First-principles data

a-O66.67Hf16.67Si16.67, oxygen self-interstitial by HSE06 (remark: this method missed its lab check; a learned potential made the glass) → spread (1σ) across sites of the vertical defect level above Ev for charge +1 to 0 0.61 eV, spread (1σ) across sites of the vertical defect level above Ev for charge -1 to -2 0.28 eV, spread (1σ) across sites of the vertical defect level above Ev for charge -2 to -1 0.19 eV
amorphous Si77Al16Ti7 oxide by r²SCAN with HSE06's shift (remark: a learned potential made the glass) → index of refraction (n) for 633 nm light 1.503
amorphous Si90Ca10 oxide by r²SCAN+rVV10 (remark: a learned potential made the glass; the cells have voids) → k_min(300 K) in the Cahill-Pohl model 1.0 W/m·K, glass-limit thermal conductivity from Cahill's formula for T ≫ ΘD 1.2 W/m·K, speed of sound (longitudinal) 5.84 km/s, shear sound velocity 3.42 km/s
a-TiO2–SiO2–Nb2O5 (42.4 mol% TiO2, 40 mol% SiO2, 17.6 mol% Nb2O5) by r²SCAN+rVV10 (remark: a learned potential made the glass) → density 3.400 g/cc, Young's modulus 80.938 GPa, average number of nearest neighbors per cation 4.852, average bond distance 1.828 Å, energy of formation -3.009 eV/atom
a-Al2O3–HfO2–Y2O3 (60.8 mol% Al2O3, 33.3 mol% HfO2, 5.8 mol% Y2O3) by r²SCAN+rVV10 (remark: a learned potential made the glass; this method failed its lab check; its conductivities tend to be low) → κAF(100 K) 0.423 W/m·K, κAF(150 K) 0.648 W/m·K, κAF(200 K) 0.825 W/m·K, κAF(250 K) 0.958 W/m·K, κAF(400 K) 1.18 W/m·K, κAF(500 K) 1.26 W/m·K
a-Si0.91Ca0.09O0.67N0.82 by r2SCAN (remark: a learned potential made the glass) → static relative permittivity εr 7.594
amorphous Zn54In31Al15 oxide by r²SCAN+rVV10 (remark: a learned potential made the glass) → harmonic phonon specific heat at 100 K 0.208 J/(g K), harmonic phonon specific heat at 150 K 0.298 J/(g K), harmonic phonon specific heat at 200 K 0.368 J/(g K), harmonic phonon specific heat at 250 K 0.420 J/(g K), harmonic phonon specific heat at 300 K 0.457 J/(g K), harmonic phonon specific heat at 400 K 0.505 J/(g K)
a-B46H8N46 (2.595 g/cm3) by r²SCAN+rVV10 (remark: a learned potential made the glass) → average Born effective charge of B 2.10 e, average Born effective charge of H 0.31 e, average Born effective charge of N -2.14 e